RbKTa2Te2O12 (C2221), neutral O vacancy by HSE06 → change in net magnetic moment per vacancy 0.00 Bohr magnetons
Al$_7$Na$_9$O$_{14}$ (P-3m1, trigonal) by r²SCAN → ρ$_{calc}$ 3.31 g/cm³, decomposition energy ΔE$_d$ (compound minus competing phases) 65 meV atom⁻¹, cohesive energy (E$_{coh}$) 5.05 eV atom⁻¹, density of states at the Fermi energy 0.02 per eV per atom